{"formula": "the aqueous cleavage of the Si-O bond of Si(OSiH3)(CH3)2-OSiH3 (a cluster model of a low-k organosilicate) by water", "case": "3 further explicit waters, in pure water, associative path", "xc": "ωB97M-V/SMD//B3LYP-D4", "remark": "this method missed its lab check", "reactant complex (RC) electronic energy relative to infinitely separated reactants [kJ mol⁻¹]": -28.7, "electronic energy of TS1 (Si–O bond formation) relative to the isolated reactants [kJ mol⁻¹]": 67.9, "E_el(INT1, adduct) − E_el(separated reactants) [kJ mol⁻¹]": 60.6, "electronic energy of the hydrogen-transfer transition state (TS2) referenced to the infinitely separated reactants [kJ mol⁻¹]": 66.6, "electronic energy of the second intermediate (adduct) relative to the isolated reactants [kJ mol⁻¹]": 66.0, "electronic energy of the third transition state relative to the separated reactants (Si-O breaks and 2 H transfers) [kJ/mol]": 73.7}
{"formula": "low-k OSG Si-O scission by 2 HF (aqueous, cluster model Si(OSiH3)2(CH3)-OSiH3)", "case": "direct reaction with 1 M pre-associated etchant without forming an adduct, 3 extra explicit solvent waters", "xc": "ωB97M-V/SMD//B3LYP-D4", "remark": "this method missed its lab check", "reactant complex (RC) electronic energy relative to infinitely separated reactants [kJ mol⁻¹]": -28.6, "electronic energy of the transition state relative to the separated reactants (Si-F forms, Si-O breaks and 5 H transfers) [kJ/mol]": 9.0, "electronic energy of the exit-channel complex relative to the separated-reactant asymptote [kJ mol⁻¹]": -38.8}
{"formula": "the aqueous cleavage of the Si-C bond of Si(OSiH3)3-CH3 (a cluster model of a low-k organosilicate) by two HF", "case": "3 further explicit waters, etchant at 1 mol/L, its parts already together, associative path", "xc": "ωB97M-V/SMD//B3LYP-D4", "remark": "this method missed its lab check", "reactant complex (RC) electronic energy relative to infinitely separated reactants [kJ mol⁻¹]": -28.7, "electronic energy of the first transition state (Si–F bond formation with hydrogen transfer) with respect to the isolated reactants [kJ mol⁻¹]": 6.0, "electronic energy of the adduct intermediate relative to the separated reactants [kJ mol⁻¹]": -7.5, "electronic energy change from the separated reactants to the second transition state, in which the Si–C bond is cleaved and 2 H transfers take place [kJ mol⁻¹]": 102.3, "electronic energy of the exit-channel complex relative to the separated-reactant asymptote [kJ mol⁻¹]": -131.5}
{"formula": "aqueous cleavage of the Si-O bond of Si(OSi(OH)3)(OH)2-OSi(OH)3 (a cluster model of SiO2) by HF2⁻", "case": "associative pathway, 3 additional explicit waters, etchant concentration 1 mol/L", "xc": "ωB97M-V/SMD//B3LYP-D4", "remark": "this method missed its lab check", "reactant complex (RC) electronic energy relative to infinitely separated reactants [kJ mol⁻¹]": -85.9, "electronic energy of the first transition state (Si–F bond formation with hydrogen transfer) with respect to the isolated reactants [kJ mol⁻¹]": -54.6, "E_el(INT1, adduct) − E_el(separated reactants) [kJ mol⁻¹]": -73.6, "electronic energy of the hydrogen-transfer transition state (TS2) referenced to the infinitely separated reactants [kJ mol⁻¹]": -55.6, "electronic energy of the second intermediate (adduct) relative to the isolated reactants [kJ mol⁻¹]": -56.8, "TS3 electronic energy (Si-O bond breaks, vs. free reactants) [kJ mol⁻¹]": -53.6}
{"formula": "silicon–oxygen bond rupture in a cluster model of P2O5–SiO2 glass, Si(OH)3-OPO(OH)2, through acid hydrolysis with the H3O⁺ ion in aqueous media", "case": "associative pathway, 3 additional explicit waters, etchant concentration 1 mol/L", "xc": "ωB97M-V/SMD//B3LYP-D4", "remark": "this method missed its lab check; probably too high, as the hydronium must stay beside the bond", "reactant complex (RC) electronic energy relative to infinitely separated reactants [kJ mol⁻¹]": -65.7, "electronic energy of TS1 (Si–O bond formation) relative to the isolated reactants [kJ mol⁻¹]": -42.1, "E_el(INT1, adduct) − E_el(separated reactants) [kJ mol⁻¹]": -48.2, "electronic energy of the hydrogen-transfer transition state (TS2) referenced to the infinitely separated reactants [kJ mol⁻¹]": -20.6, "electronic energy of the second intermediate (adduct) relative to the isolated reactants [kJ mol⁻¹]": -20.2, "TS3 electronic energy (Si-O bond breaks, vs. free reactants) [kJ mol⁻¹]": -19.4}
{"formula": "aqueous cleavage of the Si-O bond of Si(OSiH3)2(SiH3)-OSiH3 (a cluster model of silicon's native oxide) by HF with H3O⁺", "case": "3 additional explicit water molecules, 1 M preassociated etchant, associative pathway", "xc": "ωB97M-V/SMD//B3LYP-D4", "remark": "this method missed its lab check", "reactant complex (RC) electronic energy relative to infinitely separated reactants [kJ mol⁻¹]": -28.9, "electronic energy ΔE of transition state 1 (3 hydrogen transfers and Si–F bond formation) referenced to the free reactants [kJ mol⁻¹]": -6.5, "E_el(INT1, adduct) − E_el(separated reactants) [kJ mol⁻¹]": -32.4, "electronic energy of the second intermediate (adduct) relative to the isolated reactants [kJ mol⁻¹]": -32.5, "ΔE(TS2, Si–O cleavage) relative to separated reactants [kJ mol⁻¹]": -24.1, "electronic energy of the exit-channel complex relative to the separated-reactant asymptote [kJ mol⁻¹]": -50.8}
{"formula": "Ti-N cleavage by aqueous HF2⁻ etchant on surface-oxidized Ti nitride (surface cluster model Ti(OH)3-NH2)", "case": "pathway with the entering group first bound to the metal, at 1 M etchant with 3 more explicit waters", "xc": "ωB97M-V/SMD//B3LYP-D4", "remark": "this method missed its lab check; includes the metal's uptake of water; the metal may hold too few waters", "reactant complex (RC) electronic energy relative to infinitely separated reactants [kJ mol⁻¹]": -75.1, "electronic energy of TS1 (Ti–F bond formation) relative to the isolated reactants [kJ mol⁻¹]": -61.0, "electronic energy of INT1 (scissile bond intact, new group other than water bound to the metal) relative to the isolated reactants [kJ mol⁻¹]": -115.9, "ΔE_el(TS2, Ti–F formation) vs. separated reactants [kJ mol⁻¹]": -93.6, "IM2 electronic energy vs. isolated reactants (non-water ligand added to metal, target bond unbroken) [kJ mol⁻¹]": -144.4, "TS3 electronic energy (Ti-N bond breaks, vs. free reactants) [kJ mol⁻¹]": -108.2}
{"formula": "aqueous Ge(OH)3-OGe(OH)3 + H2O2 reaction (Ge–O cleaved, etchant O–O bond preserved, GeO2 cluster model)", "case": "associative pathway, 3 additional explicit waters, etchant concentration 1 mol/L", "xc": "ωB97M-V/SMD//B3LYP-D4", "remark": "this method missed its lab check", "reactant complex (RC) electronic energy relative to infinitely separated reactants [kJ mol⁻¹]": -65.0, "electronic energy of the first transition state (Ge–O bond formation with hydrogen transfer) with respect to the isolated reactants [kJ mol⁻¹]": -29.8, "E_el(INT1, adduct) − E_el(separated reactants) [kJ mol⁻¹]": -32.1, "electronic energy of the hydrogen-transfer transition state (TS2) referenced to the infinitely separated reactants [kJ mol⁻¹]": -21.4, "electronic energy of the second intermediate (adduct) relative to the isolated reactants [kJ mol⁻¹]": -25.0, "TS3 electronic energy (Ge-O bond breaks, vs. free reactants) [kJ mol⁻¹]": -29.7}
{"formula": "Si–O bond scission by water in the aqueous phase for silicon oxynitride modeled as the Si(NHSiH3)2(OH)-OSiH3 cluster", "case": "+3 explicit H2O, pure H2O, associative", "xc": "ωB97M-V/SMD//B3LYP-D4", "remark": "this method missed its lab check", "reactant complex (RC) electronic energy relative to infinitely separated reactants [kJ mol⁻¹]": -33.7, "electronic energy ΔE of transition state 1 (2 hydrogen transfers and Si–O bond formation) referenced to the free reactants [kJ mol⁻¹]": 17.2, "electronic energy of the adduct intermediate relative to the separated reactants [kJ mol⁻¹]": 12.0, "ΔE(TS2, Si–O cleavage + H transfer) vs. separated reactants [kJ mol⁻¹]": 25.5, "electronic energy of the exit-channel complex relative to the separated-reactant asymptote [kJ mol⁻¹]": -24.1}
{"formula": "aqueous-phase rupture of the Si–O linkage by the OH⁻ ion in titanium silicate modeled as the cluster Si(OH)3-OTi(OH)3", "case": "associative pathway, 3 additional explicit waters, etchant concentration 1 mol/L", "xc": "ωB97M-V/SMD//B3LYP-D4", "remark": "this method missed its lab check; includes the metal's uptake of water; the metal may hold too few waters; forms with a further bridge, which can be much lower, were left out", "reactant complex (RC) electronic energy relative to infinitely separated reactants [kJ mol⁻¹]": -145.4, "electronic energy ΔE of transition state 1 (2 hydrogen transfers and Si–O bond formation) referenced to the free reactants [kJ mol⁻¹]": -59.1, "electronic energy of the adduct intermediate relative to the separated reactants [kJ mol⁻¹]": -96.5, "ΔE(TS2, Si–O cleavage) relative to separated reactants [kJ mol⁻¹]": -82.0, "electronic energy of the exit-channel complex relative to the separated-reactant asymptote [kJ mol⁻¹]": -122.2}
{"formula": "aqueous cleavage of the Si-O bond of Si(OH)2-O in the ring Si(OH)2O(SiH2O) (a cluster model of strained SiO2) by water (helped by H3PO4)", "case": "associative pathway, 3 additional explicit waters, etchant concentration 1 mol/L", "xc": "ωB97M-V/SMD//B3LYP-D4", "remark": "this method missed its lab check", "reactant complex (RC) electronic energy relative to infinitely separated reactants [kJ mol⁻¹]": -44.0, "electronic energy of TS1 (Si–O bond formation) relative to the isolated reactants [kJ mol⁻¹]": -38.1, "electronic energy of the adduct intermediate relative to the separated reactants [kJ mol⁻¹]": -55.5, "electronic energy change from the separated reactants to the second transition state, in which the Si–O bond is cleaved and 3 H transfers take place [kJ mol⁻¹]": -32.3, "electronic energy of the exit-channel complex relative to the separated-reactant asymptote [kJ mol⁻¹]": -145.6}
{"formula": "aqueous cleavage of the Si-Si bond of Si(SiH3)(PH2)(OH)-SiH3 (a cluster model of silicon with phosphorus) by HF2⁻", "case": "associative pathway, 3 additional explicit waters, etchant concentration 1 mol/L", "xc": "ωB97M-V/SMD//B3LYP-D4", "remark": "this method missed its lab check", "reactant complex (RC) electronic energy relative to infinitely separated reactants [kJ mol⁻¹]": -36.5, "electronic energy ΔE of transition state 1 (2 hydrogen transfers and Si–F bond formation) referenced to the free reactants [kJ mol⁻¹]": -15.8, "electronic energy of the adduct intermediate relative to the separated reactants [kJ mol⁻¹]": -29.4, "electronic energy of the second transition state relative to the separated reactants (Si-Si breaks and 3 H transfers) [kJ/mol]": 13.0, "electronic energy of the exit-channel complex relative to the separated-reactant asymptote [kJ mol⁻¹]": -160.9}
{"formula": "Si-Si cleavage by aqueous HF/HCl in silicon modeled as the Si(SiH3)2(OH)-SiH3 cluster", "case": "3 additional explicit water molecules, 1 M preassociated etchant, associative pathway", "xc": "ωB97M-V/SMD//B3LYP-D4", "remark": "this method missed its lab check", "reactant complex (RC) electronic energy relative to infinitely separated reactants [kJ mol⁻¹]": -47.5, "electronic energy ΔE of transition state 1 (2 hydrogen transfers and Si–F bond formation) referenced to the free reactants [kJ mol⁻¹]": 12.8, "electronic energy of the adduct intermediate relative to the separated reactants [kJ mol⁻¹]": 8.9, "electronic energy of the second transition state relative to the separated reactants (Si-Si breaks and 2 H transfers) [kJ/mol]": 54.1, "electronic energy of the exit-channel complex relative to the separated-reactant asymptote [kJ mol⁻¹]": -147.8}
{"formula": "reaction Si(SiH3)3-SiH3 + HF (Si-Si cleavage, aqueous, Si cluster model)", "case": "associative pathway, 3 additional explicit waters, etchant concentration 1 mol/L", "xc": "ωB97M-V/SMD//B3LYP-D4", "remark": "this method missed its lab check", "reactant complex (RC) electronic energy relative to infinitely separated reactants [kJ mol⁻¹]": -18.0, "electronic energy of TS1 (Si–F bond formation) relative to the isolated reactants [kJ mol⁻¹]": 73.4, "electronic energy of the adduct intermediate relative to the separated reactants [kJ mol⁻¹]": 53.9, "electronic energy of the second transition state relative to the separated reactants (Si-Si breaks and 2 H transfers) [kJ/mol]": 93.8, "electronic energy of the exit-channel complex relative to the separated-reactant asymptote [kJ mol⁻¹]": -67.7}
{"formula": "the aqueous cleavage of the Si-N bond of Si(NH2)3-NHSiH3 (a cluster model of silicon nitride) by water (helped by H3PO4)", "case": "3 further explicit waters, etchant at 1 mol/L, associative path", "xc": "ωB97M-V/SMD//B3LYP-D4", "remark": "this method missed its lab check", "reactant complex (RC) electronic energy relative to infinitely separated reactants [kJ mol⁻¹]": -75.9, "electronic energy of TS1 (Si–O bond formation) relative to the isolated reactants [kJ mol⁻¹]": -61.2, "E_el(INT1, adduct) − E_el(separated reactants) [kJ mol⁻¹]": -86.7, "electronic energy of the hydrogen-transfer transition state (TS2) referenced to the infinitely separated reactants [kJ mol⁻¹]": -65.4, "electronic energy of the second intermediate (adduct) relative to the isolated reactants [kJ mol⁻¹]": -80.4, "E(TS3) − E(separated reactants) for the step with 3 H transfers [kJ mol⁻¹]": -78.5}
{"formula": "aqueous cleavage of the Si-C bond of Si(OH)3-C≡CH (a cluster model of a low-k film, as made or after a plasma) by HF", "case": "associative pathway, 3 additional explicit waters, etchant concentration 1 mol/L", "xc": "ωB97M-V/SMD//B3LYP-D4", "remark": "this method missed its lab check", "reactant complex (RC) electronic energy relative to infinitely separated reactants [kJ mol⁻¹]": -36.3, "electronic energy ΔE of transition state 1 (2 hydrogen transfers and Si–F bond formation) referenced to the free reactants [kJ mol⁻¹]": -7.5, "electronic energy of the adduct intermediate relative to the separated reactants [kJ mol⁻¹]": -36.3, "electronic energy change from the separated reactants to the second transition state, in which the Si–C bond is cleaved and 2 H transfers take place [kJ mol⁻¹]": 18.2, "electronic energy of the exit-channel complex relative to the separated-reactant asymptote [kJ mol⁻¹]": -116.1}
{"formula": "the aqueous cleavage of the Si-O bond of Si(OH)F2-OSiH3 (a cluster model of SiO2) by HO2⁻ (keeping its O-O bond)", "case": "3 further explicit waters, etchant at 1 mol/L, associative path", "xc": "ωB97M-V/SMD//B3LYP-D4", "remark": "this method missed its lab check", "reactant complex (RC) electronic energy relative to infinitely separated reactants [kJ mol⁻¹]": -93.9, "electronic energy of TS1 (Si–O bond formation) relative to the isolated reactants [kJ mol⁻¹]": -50.7, "E_el(INT1, adduct) − E_el(separated reactants) [kJ mol⁻¹]": -113.4, "ΔE_el(TS2, Si–O formation) vs. separated reactants [kJ mol⁻¹]": -73.5, "electronic energy of the second intermediate (adduct) relative to the isolated reactants [kJ mol⁻¹]": -84.3, "E(TS3) − E(separated reactants) for the step with 2 H transfers [kJ mol⁻¹]": -41.2}
{"formula": "wet-etch step in which aqueous HF2⁻ breaks the Si-Ge bond of the SiGe cluster model SiH3-GeH3", "case": "associative pathway, 3 additional explicit waters, etchant concentration 1 mol/L", "xc": "ωB97M-V/SMD//B3LYP-D4", "remark": "this method missed its lab check", "reactant complex (RC) electronic energy relative to infinitely separated reactants [kJ mol⁻¹]": -15.6, "electronic energy of TS1 (Si–F bond formation) relative to the isolated reactants [kJ mol⁻¹]": 8.8, "E_el(INT1, adduct) − E_el(separated reactants) [kJ mol⁻¹]": 4.6, "electronic energy of the post-cleavage intermediate Int2 (new ligand on the central atom) relative to the separated-reactant asymptote [kJ mol⁻¹]": 17.4, "E(TS3) − E(separated reactants) for the step with 2 H transfers [kJ mol⁻¹]": 56.6, "electronic energy of the exit-channel complex relative to the separated-reactant asymptote [kJ mol⁻¹]": -114.7}
{"formula": "H3PO4-mediated aqueous Si–O bond hydrolysis in the Si(OSiH3)2(NH2)-OSiH3 cluster model of SiO_xN_y", "case": "associative pathway, 3 additional explicit waters, etchant concentration 1 mol/L", "xc": "ωB97M-V/SMD//B3LYP-D4", "remark": "this method missed its lab check", "reactant complex (RC) electronic energy relative to infinitely separated reactants [kJ mol⁻¹]": -49.2, "electronic energy of TS1 (Si–O bond formation) relative to the isolated reactants [kJ mol⁻¹]": -49.4, "E_el(INT1, adduct) − E_el(separated reactants) [kJ mol⁻¹]": -63.8, "electronic energy of the hydrogen-transfer transition state (TS2) referenced to the infinitely separated reactants [kJ mol⁻¹]": -52.7, "electronic energy of the second intermediate (adduct) relative to the isolated reactants [kJ mol⁻¹]": -82.8, "E_elec of the Si–O cleavage/H-transfer transition state TS3 relative to the sum of the isolated reactant energies [kJ mol⁻¹]": -49.2}
{"formula": "the aqueous cleavage of the Ge-Ge bond of Ge(GeH3)(OH)2-GeH3 (a cluster model of germanium) by water", "case": "3 further explicit waters, in pure water, associative path", "xc": "ωB97M-V/SMD//B3LYP-D4", "remark": "this method missed its lab check", "reactant complex (RC) electronic energy relative to infinitely separated reactants [kJ mol⁻¹]": -41.5, "electronic energy of the first transition state (Ge–O bond formation with hydrogen transfer) with respect to the isolated reactants [kJ mol⁻¹]": 47.8, "E_el(INT1, adduct) − E_el(separated reactants) [kJ mol⁻¹]": 46.4, "electronic energy at the second saddle point (breaking Ge···Ge bond) with the separated reactants taken as zero [kJ mol⁻¹]": 85.1, "electronic energy of the post-cleavage intermediate Int2 (new ligand on the central atom) relative to the separated-reactant asymptote [kJ mol⁻¹]": 82.8, "E(TS3) − E(separated reactants) for the step with 2 H transfers [kJ mol⁻¹]": 95.6}
{"formula": "H2PO4⁻-mediated hydrolysis of the Si–O linkage in the SiO2 model compound SiF3-OSiH3 under aqueous conditions", "case": "associative pathway, 3 additional explicit waters, etchant concentration 1 mol/L", "xc": "ωB97M-V/SMD//B3LYP-D4", "remark": "this method missed its lab check", "reactant complex (RC) electronic energy relative to infinitely separated reactants [kJ mol⁻¹]": -26.6, "electronic energy of TS1 (Si–O bond formation) relative to the isolated reactants [kJ mol⁻¹]": -24.1, "E_el(INT1, adduct) − E_el(separated reactants) [kJ mol⁻¹]": -48.5, "electronic energy ΔE of the second TS (transfer of 2 H) measured from the separated reactants [kJ mol⁻¹]": -46.0, "electronic energy of the second intermediate (adduct) relative to the isolated reactants [kJ mol⁻¹]": -75.6, "relative electronic energy of TS3 (H transfer, separated reactants set to zero) [kJ mol⁻¹]": -34.7}
{"formula": "Zr–N bond breaking by HF(aq) aided by H3O⁺(aq) at an oxidized zirconium nitride surface (cluster model: ZrF3-NHZr(OH)3)", "case": "3 additional explicit water molecules, 1 M preassociated etchant, incoming ligand binds to the metal first", "xc": "ωB97M-V/SMD//B3LYP-D4", "remark": "this method missed its lab check; includes the metal's uptake of water; the metal may hold too few waters; forms with a further bridge, which can be much lower, were left out", "reactant complex (RC) electronic energy relative to infinitely separated reactants [kJ mol⁻¹]": -293.6, "electronic energy of TS1 (Zr–F bond formation) relative to the isolated reactants [kJ mol⁻¹]": -278.4, "electronic energy of the uncleaved intermediate with a new non-water group attached to the metal, relative to the sum of the isolated reactant energies [kJ mol⁻¹]": -337.4, "ΔE(TS2, Zr–N cleavage + H transfer) vs. separated reactants [kJ mol⁻¹]": -269.9, "electronic energy of the exit-channel complex relative to the separated-reactant asymptote [kJ mol⁻¹]": -368.0}
{"formula": "the aqueous oxidation of the Si-H bond of SiHF2-H by H2O2", "case": "3 further explicit waters, etchant at 1 mol/L, multistep oxidation", "xc": "ωB97M-V/SMD//B3LYP-D4", "remark": "this method missed its lab check", "reactant complex (RC) electronic energy relative to infinitely separated reactants [kJ mol⁻¹]": -26.0, "electronic energy of the first transition state (Si–O bond formation with hydrogen transfer) with respect to the isolated reactants [kJ mol⁻¹]": -8.9, "electronic energy of the adduct intermediate relative to the separated reactants [kJ mol⁻¹]": -19.5, "electronic energy of the second transition state relative to the separated reactants (Si-O forms, H-O forms, Si-H breaks, O-O breaks and H transfer) [kJ/mol]": 39.4, "electronic energy of the exit-channel complex relative to the separated-reactant asymptote [kJ mol⁻¹]": -489.4}
{"formula": "H3PO4-mediated Si–O bond hydrolysis in Si(OSiH3)2F–OSiH3 (SiO2 cluster model) in water", "case": "associative pathway, 3 additional explicit waters, etchant concentration 1 mol/L", "xc": "ωB97M-V/SMD//B3LYP-D4", "remark": "this method missed its lab check", "reactant complex (RC) electronic energy relative to infinitely separated reactants [kJ mol⁻¹]": -35.6, "electronic energy of TS1 (Si–O bond formation) relative to the isolated reactants [kJ mol⁻¹]": -16.2, "E_el(INT1, adduct) − E_el(separated reactants) [kJ mol⁻¹]": -22.8, "electronic energy of the hydrogen-transfer transition state (TS2) referenced to the infinitely separated reactants [kJ mol⁻¹]": -6.0, "electronic energy of the second intermediate (adduct) relative to the isolated reactants [kJ mol⁻¹]": -15.3, "relative electronic energy of TS3 (H transfer, separated reactants set to zero) [kJ mol⁻¹]": -3.4}